r²SCAN predicts that barium incorporated on the zinc sublattice in ZnInGaO4 (indium gallium zinc oxide) (space group R3m) has a number of unpaired electrons in the +1 charge state of 1 and a number of unpaired electrons in the 0 charge state of 0.0.
HSE06-D3(BJ)//r²SCAN+rVV10 gives Mo(C6H6)2 adsorbed on a full inhibitor layer of acetic acid (bound by AcOH + OH* → C2H3O2* + H2O; 3.4 per nm²), less one molecule per cell, on amorphous SiO2 with 4.1 OH/nm² (1.45 nm² cell) (remark: not checked against measurements; a structure isn't fully relaxed; one patch of a glass that a learned potential made; the slab has a lower form) a molecular ΔE_ads (negative for binding) of -0.57 eV.
r²SCAN on HSE06 geometries predicts that a sulfur–oxygen defect pair (S(Si)–O(i)) in diamond cubic silicon (space group Fd-3m) (charge +1, spin 1/2, about C1 symmetry, nucleus: Si with 4 Si at 2.35 to 2.36 Å, 3.64 Å from the atom with the most spin) (remark: the isotropic part lacks core polarization) has a ²⁹Si isotropic hf coupling (A_xx + A_yy + A_zz)/3 of -34.5 MHz and a ²⁹Si anisotropic hyperfine parameter b (with A∥ = a + 2b) of -2.67 MHz.
PBEsol ΔSCF on r²SCAN+rVV10 geometries gives an O atom (bonded to C, and to Ru of the surface; accepting an H bond from O) of intact adsorbed hexafluoroacetylacetone (enol) on bare Ru(0001) slab (coverage 0.99 per nm²) (remark: its lab check passed, but had no case like this) an E_B(O 1s) (E_F = 0, calibrated to one experimental line) of 530.68 eV.
r²SCAN ΔSCF gives an oxygen–phosphorus defect pair (O(Se)–P(Se)) in 2H-tungsten diselenide (space group P63/mmc) (2H polytype, at the measured lattice, charge -1, atom: W with 1 O at 2.07 Å, 1 P at 2.44 Å and 4 Se at 2.52 to 2.56 Å, 2.1 Å from the defect) (remark: such values missed their lab check, which had only other elements) a W 4f core-level shift (CLS) referenced to the ideal bulk crystal of -0.32 eV, an initial-state component of the tungsten 4f XPS chemical shift, referenced to the defect-free host of -0.35 eV and a final-state relaxation contribution to the W 4f BE shift from the perfect-lattice value of 0.03 eV.
transition-state theory on r²SCAN+rVV10 predicts that the reaction O-H* + Hf(NMe2)4 → O-Hf(NMe2)3* + HNMe2 (Hf(NMe2)4 = tetrakis(dimethylamido)hafnium) at a full inhibitor layer of hexamethyldisilazane (bound by SiMe3(NHSiMe3) + H* → SiC3H9* + SiC3H11N; 2.5 per nm²), less one molecule per cell, on amorphous HfO2 with 6.7 OH/nm² (1.19 nm² cell, gas at 10 Pa) (remark: not checked against measurements; from a constrained structure, not a true saddle; one patch of a glass that a learned potential made; the top may be a constrained point on the way into the layer; with estimated vibrations) has an Arrhenius E_a of the reaction from the adsorbed state at 250 °C of 0.17 eV, a log10(A / s⁻¹) for the reaction from the adsorbed state at 250 °C of 12.1, a log k (base 10, k in s⁻¹) for the surface reaction from the adsorbed state at 250 °C of 10.4, a log10 of the reverse rate constant in s⁻¹ at 250 °C of 11.6 and a log10 of the reactive uptake coefficient at 250 °C of -0.2.
PBEsol on r²SCAN+rVV10 geometries gives an unsupported 8-cation-layer (010) slab cleaved from ferroelectric o-Hf0.5Zr0.5O2 (Pca21) (polar axis c, Hf and Zr in alternate planes, in-plane lattice relaxed, with areas as cut, bare) (remark: not checked against measurements) a surface energy (mean of both faces) of 1.8 J m⁻², an excess energy over the monoclinic bulk crystal (space group P21/c) of 427.2 meV per cation, a ΔE_bulk of the parent phase relative to the m-phase (P21/c) of 55.2 meV per cation and an absolute vacuum-level difference between the two surfaces of 0.00 eV.
HSE06 gives N on O's site in amorphous In-Ga-Zn oxide (In:Ga:Zn = 2:1:2) (at an O site originally bonded to Ga at 1.78 Å, Ga at 1.91 Å, In at 2.15 Å, Fermi level at the conduction band minimum, against ½N2 and ½O2) (remark: a learned potential made the glass; not checked against measurements, and a related check on crystals missed; one site in one model) an E_f (q = +1) of 5.33 eV and an E_f (q = -1) of 4.52 eV.
r²SCAN-D4//ωB97X-D3(BJ) gives the splitting of a free OsI4 molecule into neutral OsI3 and I fragments (remark: not checked against measurements) a bond dissociation energy D_0 of 2.31 eV.
r²SCAN gives Ti at the [1-10] Σ11 (332) symmetric tilt grain boundary in bcc Mo (one solute atom per 0.93 nm²) (remark: only its sign was checked against measurements) a Rice-Wang change in work of separation per solute atom, solute left in its as-cleaved position (negative if embrittling) of -0.05 eV and a solute-induced change in work of separation, without solute migration to a more stable surface site of -0.01 J m⁻².
PBEsol gives P42/nmc-phase Hf0.5Zr0.5O2 with 6.25% Y and 6.25% Gd cation substitution, compensated by vacancies on 3.12% of the O sites (stress-free, one quasi-random Hf14Zr14Y2Gd2O62 cell) (remark: not checked against measurements; the tetragonal cell is distorted, and is tetragonal only on average; nearer to cubic than to tetragonal) a pseudocubic short-axis length of 5.111 Å, a middle pseudocubic lattice parameter of 5.120 Å and a maximum pseudocubic lattice parameter of 5.123 Å.
HSE06 on r²SCAN geometries predicts that a Zn atom (bonded to 4 O at 1.85 to 2.05 Å) in amorphous In-Ga-Zn oxide (In:Ga:Zn = 1:3:2) (defect-free, quenched sample 1) (remark: such values missed their lab check; a learned potential made the glass) has a ⁶⁷Zn NMR quadrupolar coupling parameter C_Q of -29.2 MHz.
RPBE//r²SCAN+rVV10 gives the reaction NH3(g) → NH2* + H* (dissociative adsorption) at two neighbouring atoms of a step's edge (bare Si and bare Si) on otherwise H-passivated 4H-SiC(000-1) surface with bilayer-high steps (2.62 nm² cell) (remark: r2SCAN+rVV10 missed its lab check on barriers; a spin crossing wasn't calculated; a structure isn't fully relaxed; its electronic state is in doubt) a relative energy of the transition state (zero = separated reactants) of -0.59 eV.
a collision-limit estimate on r²SCAN-D4//PBE0-D3(BJ) gives the gas-phase reaction HfHCl3 → HfHCl2 + Cl (remark: not checked against measurements) a maximum possible log10 k∞ at 200 °C, k∞ in s⁻¹ of -40.5, a maximum possible log10 k∞ at 300 °C, k∞ in s⁻¹ of -30.4 and a maximum possible log10 k∞ at 400 °C, k∞ in s⁻¹ of -23.3.
HSE06 on r²SCAN geometries predicts that an O atom (bonded to 4 Ga; 3.49 Å from the defect) at interstitial H (charge -1; as a hydroxyl; nearest metals Ga at 2.0 Å, Ga at 2.5 Å, Ga at 2.5 Å, Ga at 3.1 Å and Ga at 3.7 Å) in Ga2O3 in the amorphous state (remark: such values missed their lab check; a learned potential made the glass; metals trap two of the electrons, and in HSE06 such forms are almost never as stable as charge +1; the sign means little, as η is near 1) has a ¹⁷O quadrupole coupling C_Q (eQV_zz/h) of -3.15 MHz.
r²SCAN+SOC + Boltzmann transport with a constant mean free path predicts that HfNi4P2 (space group P42/mnm) (r2SCAN structure) (remark: the same calculation in r2SCAN missed its lab check) has a 295 K ordinary Hall coeff. (low field, B along a, − for electrons, + for holes) of 0.670 ×10⁻¹⁰ m³/C, a low-field ordinary Hall coeff. (295 K, B ∥ c, n-type negative) of 0.346 ×10⁻¹⁰ m³/C and a directional mean of the ordinary Hall coefficient for ω_cτ ≪ 1 at 295 K (R_H < 0 for electrons) of 0.562 ×10⁻¹⁰ m³/C.